underdense amorphous InGaZnO4 of density 5.53 g/cm³, O atom (bonded to 2 In, 1 Ga and 1 Zn; 3.04 Å from the defect) at an O vacancy holding one H (charge +1; as H on metal; the missing O was bonded to 1 Ga and 2 Zn; nearest metals Ga at 1.7 Å, Zn at 2.0 Å, Ga at 3.0 Å, Zn at 3.1 Å and Ga at 3.7 Å) by DFT-r2SCAN (remark: such values missed their lab check; a learned potential made the glass; the sign means little, as η is near 1) => ¹⁷O NMR quadrupolar coupling parameter C_Q -3.80 MHz, quadrupole asymmetry parameter η 0.97